Computed values

crystal, symmetry, case, theory, enthalpy of formation [eV per atom]
Y2FeCoGe4, C2, C2 order, PBEsol, -0.64
SrBa₂As₂, "P3̄m1, No. 164", -, RPA@r2SCAN, -1.23